Computed values

* amorphous InGaZnO4, In atom (with a share of the trapped electrons; neighbours O at 2.21, 2.22, 2.22 and 2.25 Å; H at 1.97 Å; nearest metal In at 2.87 Å; 1.97 Å from the defect) at an O vacancy holding one H (charge -1; as H on metal; the missing O was bonded to 2 In and 1 Zn; nearest metals In at 2.0 Å, In at 2.1 Å, Zn at 2.4 Å, Ga at 2.8 Å and Ga at 2.9 Å): DFT-r2SCAN (remark: not checked against measurements; a learned potential made the glass; metals trap two of the electrons, and in HSE06 such forms are almost never as stable as charge +1; without the cell's charged background, about 0.2 eV higher per unit of positive charge; with the core hole its sign may differ) initial-state contribution to the In 1s binding energy shift from the average over In atoms in the defect-free film 0.34 eV, In 1s binding energy shift in the initial-state approximation, relative to the same atom without the defect 0.62 eV